First-principles data

Formula; Symmetry; Case; Functional; Volume per atom [A^3/atom]
HfTi3O8; Cmmm; +0.75% isotropic strain within the (010) plane; DFT-PBEsol; 11
In5Ga3N8; P-4; +1% isotropic strain within the (001) plane; PET-OMAD-S (machine-learned potential); 14